Simulation summary

r²SCAN molecular dynamics predicts that the recoil ejection of TiH from the surface of initially clean TiN(100) surface with H added to a coverage of 11.2 × 10¹⁴ cm⁻² (one trajectory at 0 K in a 0.71 nm² cell, TiH recoiling as a unit along the outward normal with 8.857 eV, having 4 Ti-N and 1 Ti-H bonds to the surface and its Ti 2.67 Å under the highest atom) has a maximum attractive force on the departing TiH of 3.74 eV/Å, an upward displacement of the TiH at maximum restoring force of 1.27 angstrom, a polar ejection angle θ of TiH at the moment of escape of 36 °, an E_trans,∥(TiH) on clearing the surface of 0.17 eV, a rovibrational kinetic energy of TiH as it clears the surface of 0.01 eV and a slab kinetic energy as TiH clears the surface of 0.67 eV.